DFT results

[r²SCAN] Ca2Ga5Pd5 in Pmmm: volume = 18 Å³ per atom